## Fe2Co3PtNi2 [Cmmm]
GGA-PBEsol results
lowest optical phonon at the zone centre (negative if imaginary): 125.9 cm⁻¹

## monoclinic SrAg<sub>2</sub>Te<sub>2</sub> [C2/c, monoclinic]
r2SCAN-L results
formation energy: -0.77 eV/atom

## W2IrPtNi2 [P4mm]
r2SCAN meta-GGA results
elastic constant C44: 147.8 GPa
Poisson's ratio (Hill average): 0.322
longitudinal speed of sound in a polycrystal: 4.952 km/s
transverse speed of sound in a polycrystal: 2.537 km/s
elastic Debye temperature: 353.7 K

## tetragonal La<sub>2</sub>SnO [P4/nmm, tetragonal]
OFR2 results
remark: doubtful: it includes the strain energy of another functional's geometry
formation energy: -2.02 eV/atom

## cubic SnTiCl<sub>6</sub> [Fm-3m, cubic]
GGA-PBEsol results
volume: 33.1 Å³/atom

## PbSbSe2I [C2/m], pressure: 6 GPa
HSE06 hybrid DFT results
lattice constant a: 13.81 Å
lattice constant b: 4.021 Å
lattice constant c: 10.26 Å
density: 7.152 g/cm³
mean distance to the nearest neighbour: 2.802 Å
shortest distance from I to its first shell of neighbours: 3.100 Å

## CsNbO3 [P4mm]
rSCAN results
remark: doubtful
hole mass (harmonic mean over directions): 1.585 m_e

## MgCd4Se5 [I-4]
DFT-LDA results
formation energy: -0.69 eV/atom

## orthorhombic AsO<sub>2</sub> (arsenic dioxide) [Pmna, orthorhombic], at p = 3 GPa
r2SCAN+D3(BJ) results
lattice constant a: 5.939 Å
lattice constant b: 4.867 Å
lattice constant c: 5.154 Å
density: 4.766 g/cm³
mean distance to the nearest neighbour: 1.781 Å
shortest distance from As to its first shell of neighbours: 1.774 Å

## rhombohedral Cd<sub>3</sub>ZnSe<sub>2</sub>Te<sub>2</sub> [R3m, rhombohedral]
GGA-PBEsol results
lowest optical phonon at the zone centre (negative if imaginary): 25.98 cm⁻¹

## orthorhombic Al<sub>4</sub>NP<sub>2</sub>As [Pmm2, orthorhombic]
r2SCAN0 results
computed band gap: 2.45 eV

## cubic Co<sub>2</sub>Si (dicobalt silicide) [Fm-3m, cubic]
AM05 results
density of states within about 0.2 eV of the Fermi level: 1.418 states/eV per atom
mean Fermi velocity: 3.022 10⁵ m/s
spin polarisation near the Fermi level: -42.01 %
largest spin moment on one atom: 0.300 μB

## tetragonal ZrPt<sub>5</sub>Co<sub>2</sub> [I4/mmm, tetragonal]
GGA-PBEsol results
transverse speed of sound in a polycrystal: 2.505 km/s
elastic Debye temperature: 342.0 K

## Eu2H3Cl [P-3m1], +0.8% biaxial strain in the (0001) plane
HSE06 hybrid DFT results
volume: 16.3 Å³/atom

## IrCo2PdGa4 [C2]
HSEsol results
magnetic moment: 0.36 μB/atom

## hexagonal MnB<sub>2</sub> (manganese diboride) [P6/mmm, hexagonal]
DFT-LDA results
computed band gap: 0.00 eV
observed: band gap 0 eV (a metal, no gap)

## hexagonal In<sub>2</sub>ZrC [P6<sub>3</sub>/mmc, hexagonal]
PET-OMAD-S (machine-learned potential) results
remark: doubtful: it relaxed to a cell whose proportions differ from the given one's by over 8%
bulk modulus: 104 GPa

## rhombohedral Pt<sub>3</sub>CuGe<sub>6</sub> [R-3m, rhombohedral], uniaxial strain ∥ [0001]: +3%, transverse dimensions constant
GGA-PBEsol results
density of states within about 0.2 eV of the Fermi level: 0.358 states/eV per atom
energy relative to the unstrained cell: 9.891 meV/atom
uniaxial stress, positive in tension: 6.049 GPa

## γ-titanium monoaluminide [P4/mmm, tetragonal], -1% uniaxial deformation along [001]
HSE06 hybrid DFT results
computed band gap: 0.00 eV
observed: unstrained TiAl (phase not stated): band gap 0 eV (metallic, no gap)

## orthorhombic Al<sub>4</sub>ZrNbO<sub>10</sub> [Amm2, orthorhombic]
GGA-PBEsol results
volume: 11.0 Å³/atom

## monoclinic In<sub>2</sub>Ga<sub>3</sub>P<sub>4</sub>As [Cm, monoclinic]
MACE-MPA-0 (machine-learned potential) results
remark: without LO-TO splitting
highest zone-center phonon: 344 cm-1

## monoclinic C<sub>8</sub>H<sub>4</sub>As<sub>2</sub> [P2<sub>1</sub>/c, monoclinic], at p = 2 GPa
HSE06+D3 results
computed band gap: 1.75 eV

## tetragonal CrNi<sub>5</sub>Cu<sub>2</sub> [I4/mmm, tetragonal]
r2SCAN meta-GGA results
formation energy: 0.04 eV/atom

## rhombohedral TiSnPtS<sub>6</sub> [R3, rhombohedral], (0001) in-plane biaxial strain of +2%, no out-of-plane cell relaxation
r2SCAN+D3(BJ) results
hole mass (harmonic mean over directions): 1.022 m_e
energy relative to the unstrained cell: 7.917 meV/atom
mean in-plane stress, positive in tension: 3.114 GPa

## trigonal SrHfP<sub>2</sub>O<sub>8</sub> [P-3m1, trigonal]
LAK results
hole mass (harmonic mean over directions): 2.189 m_e

## Pd5SnGa [P4/mmm]
PET-OMAD-S (machine-learned potential) results
volume: 15.8 Å³/atom

## tetragonal Sr<sub>5</sub>Pd [P4/mmm, tetragonal]
HSE06 hybrid DFT results
computed band gap: 0.00 eV

## orthorhombic CoNiPt<sub>2</sub> [Pmm2, orthorhombic]
PET-OMat-S (machine-learned potential) results
bulk modulus: 186 GPa

## rhombohedral Ru<sub>2</sub>NiAl<sub>4</sub> [R-3m, rhombohedral]
HSE06 hybrid DFT results
bulk modulus: 161 GPa

## Ag8In3 [C2/m], +1.2% shear strain between [100] and [010]
BEEF-vdW results
density of states within about 0.4 eV of the Fermi level: 0.280 states/eV per atom

## B20 CoSi [P213], +2% uniaxial strain along [111]
GFN1-xTB (tight binding) results
energy relative to the unstrained cell: 2.450 meV/atom
uniaxial stress, positive in tension: 3.328 GPa

## Ta2Sn2S7Se [P3m1]
r2SCAN+D3(BJ)-ATM+SOC results
formation energy: -0.84 eV/atom